Ba3GaPt3 (space group P-1, No. 2), Sr on the Ba site (next to 2 Ga and 6 Pt), 1/12 substitution; PBEsol; mean density of states in a window of roughly ±0.4 eV centred on EF: 0.452 states/eV per atom
Al5W (space group P6322, No. 182), Sn on the W site, 1/8 substitution; r2SCAN; lattice constant a: 4.888 Å; unit-cell parameter c: 8.954 Å; avg. dopant–NN distance (12 neighbors): 2.906 Å; lattice volume change on a per-atom basis: 2.178 %